Calculated properties

Formula, System, Theory, Remark, "Base-10 logarithm of the reaction rate in s⁻¹ per unoccupied site, starting from the gaseous reactant at 1 Torr and 25 °C", "Base-10 logarithm of the reaction rate in s⁻¹ per unoccupied site, starting from the gaseous reactant at 1 Torr and 250 °C", "Base-10 logarithm of the reaction rate in s⁻¹ per unoccupied site, starting from the gaseous reactant at 1 Torr and 600 °C"
"Si(100)-(2×1), with one H on each dimer atom", "etch step (*Si)2(*SiH)SiF + HF(g) → (*Si)(*SiH)SiF2 + *SiH (HF breaking the Si-Si back bond; doped with As; As in place of a subsurface Si, two bonds from the site), 1.18 nm² cell", transition-state theory on RPBE//r2SCAN+rVV10, "r2SCAN+rVV10 missed its lab check on barriers; a lower path may exist; a state is metallic, and so sensitive to the k-mesh; for very heavy doping, and the dopant's effect is uncertain by about 0.1 eV", -22.2, -11.3, -5.4